Calculations on the reaction Sn-O + CH3OH → Sn-OCH3 + H-O of one molecule with one Sn-O bond in a-SnO2 (at one 2.09 Å bond picked for a low product, with the attacked Sn bonded to 6 O, and the leaving O to 3 Sn at angles of 106° and 124° to the bond, at the transition state) with r2SCAN+rVV10 (remark: a learned potential made the glass; a higher saddle may lie on the way) yield a net atomic charge on the attacked Sn (Bader) of 2.55 e, a partial charge (Bader) on the leaving O of -1.30 e, a Bader charge of the oxygen from the molecule of -1.21 e and a net atomic charge of the transferred H from Bader analysis of 0.66 e.
With r2SCAN+rVV10, we obtain for the reaction Sn-O + NH3 → Sn-NH2 + H-O of one molecule with one Sn-O bond in a-ZnSnO3 (at one 2.04 Å bond picked as typical, with the attacked Sn bonded to 6 O, and the leaving O to 2 Sn and 1 Zn at angles of 127° and 128° to the bond, at the transition state) (remark: a learned potential made the glass; other bonds change too; a higher saddle may lie on the way) a net atomic charge on the attacked Sn (Bader) of 2.50 e, a partial charge (Bader) on the leaving O of -1.30 e, a Bader charge of the nitrogen from the molecule of -1.39 e and a net atomic charge of the transferred H from Bader analysis of 0.60 e.